amorphous sp²-bonded BN, reaction B-N + HCl → B-Cl + H-N of one molecule with one B-N bond, at one 1.51 Å bond picked for a low product, with the attacked B bonded to 3 N, and the leaving N to 3 B at angles of 105° and 135° to the bond by r²SCAN+rVV10 (remark: this method missed its lab check on reaction energies; the glass is a bond-switching model; the molecule splits at another bond first) => Gibbs free energy of reaction at 25 °C with each gas at 1 bar -1.89 eV, Gibbs free energy of reaction at 400 °C with each gas at 1 bar -1.28 eV, Gibbs free energy of reaction at 900 °C with each gas at 1 bar -0.49 eV
amorphous As2Se3 network, reaction As-Se + NH3 → As-NH2 + H-Se of one molecule with one As-Se bond, attack at the As of one AsSe3 unit, 2.5 Å bond taken as typical, leaving Se shared by 2 As with a bridging angle of 88° by r²SCAN+rVV10 (remark: this method missed its lab check on reaction energies; a learned potential made the glass; the attacked bond doesn't fully break) => Gibbs free energy of reaction at 25 °C with each gas at 1 bar 1.42 eV, Gibbs free energy of reaction at 400 °C with each gas at 1 bar 1.99 eV, Gibbs free energy of reaction at 900 °C with each gas at 1 bar 2.68 eV
amorphous Ta2O5, reaction Ta-O + H2S → Ta-SH + H-O of one molecule with one Ta-O bond, at one 2.02 Å bond picked as typical, with the attacked Ta bonded to 6 O, and the leaving O to 2 Ta at an angle of 167° to the bond by r²SCAN+rVV10 (remark: this method missed its lab check on reaction energies; a learned potential made the glass; other bonds change too; the search is unsure in glasses with a metal; the attacked bond doesn't fully break) => Gibbs free energy of reaction at 25 °C with each gas at 1 bar 1.55 eV, Gibbs free energy of reaction at 400 °C with each gas at 1 bar 2.23 eV, Gibbs free energy of reaction at 900 °C with each gas at 1 bar 3.08 eV
OSG network (SiCOH) of composition Si30C10O55H30 with a third as many CH3 groups as silicon atoms, reaction Si-CH3 + CH3OH → Si-OCH3 + CH4 of one molecule with one Si-CH3 bond, typical bond of 1.83 Å, Si under attack with bonds to O at 1.61, 1.63, 1.65 Å and to C at 1.83 Å, leaving C bonded to 3 H and 1 Si, making 110°, 111° and 112° with the bond by r²SCAN+rVV10 (remark: this method missed its lab check on reaction energies; the glass is a bond-switching model) => reaction Gibbs energy including by-product desorption to the gas phase at 25 °C and 1 bar of each gas -1.18 eV, reaction Gibbs energy including by-product desorption to the gas phase at 400 °C and 1 bar of each gas -1.09 eV, reaction Gibbs energy including by-product desorption to the gas phase at 900 °C and 1 bar of each gas -0.96 eV
amorphous GeSe2 network, reaction Se-Se + H2S → Se-SH + H-Se of one molecule with one Se-Se bond, at one 2.34 Å bond picked for a low transition state and for a low product, with the attacked Se bonded to 1 Se and 1 Ge, and the leaving Se to 1 Se and 1 Ge at an angle of 101° to the bond by r²SCAN+rVV10 (remark: this method missed its lab check on reaction energies; a learned potential made the glass; counted from a lower form of the glass) => Gibbs free energy of reaction at 25 °C with each gas at 1 bar 0.38 eV, Gibbs free energy of reaction at 400 °C with each gas at 1 bar 0.90 eV, Gibbs free energy of reaction at 900 °C with each gas at 1 bar 1.54 eV
amorphous SiBCN containing 8 atomic percent hydrogen (modeled as Si28B24N54C8H10), reaction B-N + HBr → B-Br + H-N of one molecule with one B-N bond, one typical site, d(B–N) = 1.44 Å, attacked B bound to 2 N + 1 C, leaving N to 2 B + 1 Si, ∠(attacked–leaving–neighbor) = 98°, 129° by r²SCAN+rVV10 (remark: this method missed its lab check on reaction energies; the glass is a bond-switching model; this glass's gap and easiest reactions may be those of defects; the attacked bond doesn't fully break) => Gibbs free energy of reaction at 25 °C with each gas at 1 bar 1.18 eV, Gibbs free energy of reaction at 400 °C with each gas at 1 bar 1.83 eV, Gibbs free energy of reaction at 900 °C with each gas at 1 bar 2.67 eV
amorphous H12Si108 (a-Si:H, 10 at.% H), reaction Si-H + CH3OH → Si-OCH3 + H2 of one molecule with one Si-H bond, typical bond of 1.49 Å, target Si with 1 H and 3 Si neighbours, departing H with 1 Si neighbours by r²SCAN+rVV10 (remark: this method missed its lab check on reaction energies; a learned potential made the glass; some cells of the glass have a lower form) => reaction Gibbs energy including by-product desorption to the gas phase at 25 °C and 1 bar of each gas 0.00 eV, reaction Gibbs energy including by-product desorption to the gas phase at 400 °C and 1 bar of each gas 0.23 eV, reaction Gibbs energy including by-product desorption to the gas phase at 900 °C and 1 bar of each gas 0.49 eV
Si-rich a-SiN:H with 13 at.% H (Si52N56H16 model), reaction Si-H + HBr → Si-Br + H2 of one molecule with one Si-H bond, one representative 1.48 Å bond, attacked Si coordinated by 1 H and 3 N, leaving H by 1 Si by r²SCAN+rVV10 (remark: this method missed its lab check on reaction energies; the glass is a bond-switching model; the molecule splits at another bond first) => reaction Gibbs energy including by-product desorption to the gas phase at 25 °C and 1 bar of each gas -0.76 eV, reaction Gibbs energy including by-product desorption to the gas phase at 400 °C and 1 bar of each gas -0.66 eV, reaction Gibbs energy including by-product desorption to the gas phase at 900 °C and 1 bar of each gas -0.56 eV
amorphous LaAlO3 network, reaction La-O + HCl → La-Cl + H-O of one molecule with one La-O bond, for one 2.28 Å La–O bond chosen for its low-energy transition state, attacked La coordinated by 6 O, leaving O by 3 La, La–O–La angles 103° and 114° to that bond by r²SCAN+rVV10 (remark: this method missed its lab check on reaction energies; a learned potential made the glass; other bonds change too; the search is unsure in glasses with a metal; the molecule falls apart with no barrier; the attacked bond doesn't fully break) => Gibbs free energy of reaction at 25 °C with each gas at 1 bar -0.69 eV, Gibbs free energy of reaction at 400 °C with each gas at 1 bar -0.09 eV, Gibbs free energy of reaction at 900 °C with each gas at 1 bar 0.68 eV
porous organosilicate glass (SiCOH) with two methyl groups to three Si (modelled as Si27C18O45H54), reaction Si-CH3 + HBr → Si-Br + CH4 of one molecule with one Si-CH3 bond, at one 1.84 Å bond picked as typical, with the attacked Si bonded to 3 O and 1 C, and the leaving C to 3 H and 1 Si at angles of 110°, 111° and 111° to the bond by r²SCAN+rVV10 (remark: this method missed its lab check on reaction energies; the glass is a bond-switching model) => reaction Gibbs energy including by-product desorption to the gas phase at 25 °C and 1 bar of each gas -0.86 eV, reaction Gibbs energy including by-product desorption to the gas phase at 400 °C and 1 bar of each gas -0.81 eV, reaction Gibbs energy including by-product desorption to the gas phase at 900 °C and 1 bar of each gas -0.72 eV
hydrogen-free silicon oxycarbide glass with 9 atomic percent carbon (simulated as Si42C10O64), reaction Si-C + HCl → Si-Cl + H-C of one molecule with one Si-C bond, at one 1.97 Å Si–C bond selected for a low transition-state energy, attacked Si coordinated by 2 O and 2 C, leaving C by 4 Si at 84°, 104° and 129° to that bond by r²SCAN+rVV10 (remark: this method missed its lab check on reaction energies; the glass is a bond-switching model) => Gibbs free energy of reaction at 25 °C with each gas at 1 bar 0.87 eV, Gibbs free energy of reaction at 400 °C with each gas at 1 bar 1.49 eV, Gibbs free energy of reaction at 900 °C with each gas at 1 bar 2.29 eV
amorphous GeSe, reaction Ge-Ge + H2S → Ge-SH + H-Ge of one molecule with one Ge-Ge bond, at one 2.5 Å bond picked for a low product and as typical, with the attacked Ge bonded to 3 Se and 1 Ge, and the leaving Ge to 4 Ge at angles of 82°, 107° and 112° to the bond by r²SCAN+rVV10 (remark: this method missed its lab check on reaction energies; a learned potential made the glass) => Gibbs free energy of reaction at 25 °C with each gas at 1 bar 0.92 eV, Gibbs free energy of reaction at 400 °C with each gas at 1 bar 1.56 eV, Gibbs free energy of reaction at 900 °C with each gas at 1 bar 2.35 eV